Calculated properties

Within r2SCAN+rVV10, rearranged, initially bare β-Si3N4(0001) with 1.3 N/nm² each replaced by 3 Br (simulation cell with a 1.50 nm² cross-section parallel to the surface) (remark: a rebuilt layer, which a real surface needn't reach; from a provisional projection) is found to have a mean Br-Si ICOHP (added Br bonded to 1 Si) of -7.16 eV and a mean Br-Si bond order ICOBI (added Br bonded to 1 Si) of 0.93. the gas-phase dissociative ionization e⁻ + RuCp2 → RuCp + Cp⁺ + 2 e⁻ was studied in CCSD(T)//ωB97X-D3(BJ) (remark: not checked against measurements), where its thermochemical threshold energy at 0 K equals 14.67 eV. Pt_Si in nickel disilicide (NiSi2) [Fm-3m] (rich limits from the elemental reference phases or the onset of spontaneous vacancy formation, neglecting secondary compound phases) was studied in optB86b-vdW on r2SCAN geometries (remark: not checked against measurements; may not be converged with the cell's size), where its solution energy (Ni-rich, Pt from bulk Pt) equals -1.46 eV and its solution energy (Si-rich, Pt from bulk Pt) equals -0.97 eV. The Sc_Zr–Mg_Zr pair in monoclinic zirconia (minimum-energy configuration at every charge state) was studied in DD-r2SCAN (remark: not checked against measurements), where its relaxation volume (charge -1, Fermi level at the valence band top) equals 0.4 Å³, its relaxation volume (charge -1, Fermi level at the conduction band bottom) equals 0.0 Å³, its slope of the formation energy with tensile biaxial strain in the (001) plane (charge -1, Fermi level at the valence band top) equals 15 meV/% and its slope of the formation energy with tensile strain under uniaxial stress along [100] (charge -1, Fermi level at the valence band top) equals -74 meV/%. the reaction SiH(CH3)3* → Si(CH3)3* + H* on Mo(110) precovered with 2.3 acac per nm² (1.75 nm² cell, acac: acetylacetonate) was studied in optB88-vdW//rev-vdW-DF2 (remark: the same calculation in rev-vdW-DF2 missed its lab check on clean surfaces' barriers; the layer has a lower arrangement that the search missed; the clean surface's value is doubtful; the clean surface's cell may differ in width), where its energy of the transition state less that on the clean surface, both relative to the gas equals 0.32 eV. the reaction Al(C2H5)3* → Al(C2H5)2* + C2H5* on Al-terminated θ-CuAl2(001) precovered with 1.1 iPr-amd per nm² (1.83 nm² cell, iPr-amd: N,N'-diisopropylacetamidinate) was studied in harmonic transition-state theory on optB88-vdW//rev-vdW-DF2 (remark: the same calculation in rev-vdW-DF2 missed its lab check on clean surfaces' barriers; the surface itself rearranges; the layer rearranges into a higher form than its reference, and a lower one may exist; no saddle was found on the path; may be too fast, as any rise to the separated fragments isn't counted), where its log10 of the forward rate constant in s⁻¹ (200 °C) equals 11.8, its log10 of the forward rate constant in s⁻¹ (300 °C) equals 12.0 and its log10 of the forward rate constant in s⁻¹ (400 °C) equals 12.1. Within ωB97M-V//ωB97X-D3(BJ), gaseous Co(CO)2(NO)(SMe2) (name: dicarbonyl(dimethyl sulfide)(nitrosyl)cobalt) (remark: not checked against measurements; spin-contaminated) is found to have an adiabatic ionization energy of 6.72 eV, a vertical electron affinity of 0.06 eV, an adiabatic electron affinity (the anion is in loosely held pieces) of 0.79 eV and an anion vertical detachment energy (the anion is in loosely held pieces) of 2.20 eV. Within LAK on r2SCAN geometries, an O atom (bonded to 2 Ga and 1 Zn; 3.98 Å from the defect) at an O vacancy holding one H (charge -1; as H on metal; the missing O was bonded to 1 Ga and 3 Zn; nearest metals Zn at 1.7 Å, Ga at 1.7 Å, Zn at 1.8 Å, Zn at 2.1 Å and Zn at 3.7 Å) in amorphous ternary oxide containing gallium and zinc in a mole ratio of 1 to 1 (remark: such values missed their lab check; a learned potential made the glass; it may ionize in a larger cell; metals trap two of the electrons) is found to have a quadrupole coupling C_Q of ¹⁷O of 5.05 MHz. An O atom (bonded to 1 Ga and 3 Zn; 2.60 Å from the defect) at interstitial H (charge -1; as H on metal; nearest metals Zn at 1.7 Å, Ga at 1.8 Å, Zn at 2.2 Å, Zn at 3.0 Å and Zn at 3.1 Å) in amorphous ternary oxide containing gallium and zinc in a mole ratio of 1 to 5 was studied in LAK on r2SCAN geometries (remark: such values missed their lab check; a learned potential made the glass; usually not the lowest form at this charge; the sign means little, as η is near 1), where its quadrupole coupling C_Q of ¹⁷O equals -2.38 MHz. the reaction Ni(iPr-amd)2* → Ni(iPr-amd)* + iPr-amd* on Ni/Si-terminated NiSi(111) precovered with 1.3 N(CH3)2 per nm² (1.54 nm² cell, iPr-amd: N,N'-diisopropylacetamidinate) was studied in RPBE//rev-vdW-DF2 (remark: the surface itself rearranges; the layer rearranges into a higher form than its reference, and a lower one may exist; the clean surface was searched harder than the layer; DFT didn't follow the whole path; the clean surface's value is doubtful), where its energy of the transition state less that on the clean surface, both relative to the gas equals 1.27 eV. Within RPBE on rescaled r2SCAN geometries, an isolated 3.01 nm thick (11-20) slab of osmium (Os) [P63/mmc] (22 atomic layers thick, [0001] transport direction, T = 300 K) (remark: not checked against measurements; functionals differ widely on its moments) is found to have a ballistic conductance per width of 39.1 G₀/nm, a ballistic conductance per cross-sectional area of 0.997 ×10¹⁵ S/m², a ratio to the bulk's ballistic conductance per area of 0.705, a ratio to the bulk's conductivity (at the same constant relaxation time) of 0.479 and a share of the ballistic conductance in the majority spin channel of 51 %. Within r2SCAN+rVV10, acetic acid adsorbed on GaAs(110), with one OH on each top Ga and one H on each top As (coverage 0.74 × 10¹⁴ cm⁻², molecular state) (remark: the surface is metastable, as it has a lower form) is found to have a net Bader charge on the adsorbate of -0.05 e and a vacuum level shift on adsorption of -0.10 eV.